First-principles data

Task: estimate the HSE06 result for Cu2PtAl3 (Cmmm, #65).
Answer: energy of formation -0.5 eV per atom

Task: estimate the AM05 result for Li2Cd2PSb (R3m, #160).
Answer: volume 22 Å³ per atom

Q: What does optB88-vdW give for Na7TaO6 (R3)?
A: The volume is 13 Å³ per atom.

Q: What does r2SCAN give for EuZn2GaSi (I4mm, #107)?
A: The elastic constant C13 is 45.58 GPa, the elastic constant C33 is 142.2 GPa, the elastic constant C44 is 64.52 GPa, the largest spin moment on one atom is 6.821 μB, the Poisson's ratio (Hill average) is 0.201 and the longitudinal speed of sound in a polycrystal is 4.632 km/s.

Task: estimate the N12-SX result for Ge3Si2C (I-4m2) (remark: doubtful).
Answer: computed smallest direct gap 0.329 eV

Task: estimate the HISS result for Mo5CuAl2 (P-4m2).
Answer: density of states within about 0.2 eV of the Fermi level 0.447 states/eV per atom

Task: estimate the r2SCAN result for Ta2MoLi (P4/mmm, #123) (on the lattice of Ta2MoZn).
Answer: density of states within about 0.2 eV of the Fermi level 0.757 states/eV per atom, mean Fermi velocity 3.963 10⁵ m/s, Drude plasma energy (mean over directions) 5.424 eV, Drude plasma energy (in the basal plane) 5.584 eV, Drude plasma energy (along c) 5.091 eV and resistivity times mean free path, ρλ (mean over directions) 8.807 10⁻¹⁶ Ω m²

Q: What does r2SCAN give for BaSrZn2Si2 (P-3m1) (remark: without LO-TO splitting)?
A: The top optical phonon is 277 cm⁻¹.

Task: estimate the optB88-vdW result for LuAlCl6 (C2, #5).
Answer: energy of formation -2.2 eV per atom

Q: What does r2SCAN+rVV10+SOC give for TeSe3O8 (Ama2) (-1% uniaxial strain along [010])?
A: The volume is 15 Å³ per atom.

Q: What does SevenNet-l3i5 (machine-learned potential) give for LaPdHgGa2 (I-4m2)?
A: The shear modulus (Hill average) is 13.28 GPa, the Young's modulus (Hill average) is 37.80 GPa, the elastic constant C11 is 97.71 GPa, the elastic constant C12 is 68.02 GPa, the elastic constant C13 is 73.83 GPa and the elastic constant C33 is 117.5 GPa.

Q: What does PET-OMat-S (machine-learned potential) give for CaScRh2 (P4/mmm, #123)?
A: The shear modulus (Hill average) is 37.44 GPa, the Young's modulus (Hill average) is 98.40 GPa, the elastic constant C11 is 142.8 GPa, the elastic constant C12 is 67.44 GPa, the elastic constant C13 is 59.17 GPa and the elastic constant C33 is 138.3 GPa.

Q: What does PBEsol give for VW2N3 (R32)?
A: The computed band gap is 0.0 eV.

Task: estimate the r2SCAN result for Y4NbV3Si4 (I-42m, #121) (on the lattice of Sc4NbV3Si4) (remark: doubtful: two programs disagree under PBEsol).
Answer: density of states within about 0.4 eV of the Fermi level 0.584 states/eV per atom

Q: What does PET-OMAD-S (machine-learned potential) give for Y3In2Ag (P-3m1, #164)?
A: The transverse speed of sound in a polycrystal is 1.420 km/s and the elastic Debye temperature is 164.0 K.

Task: estimate the PBEsol result for PbGe7 (P-4m2, #115).
Answer: bulk modulus 58 GPa